We ran DFT-PBEsol on HfO$_2$:(Sc,F) in the polar Pca2₁ phase, 6.25% cation-site Sc and 3.12% anion-site F (stress-free, one quasi-random Hf30Sc2O62F2 cell) and found that its mean static dielectric constant at fixed strain is 21.8, its clamped static relative permittivity along a (long axis) is 19.6, its clamped static relative permittivity along b is 23.6 and its ε$_{cc}$(0) at fixed strain, c being the polar axis is 22.3.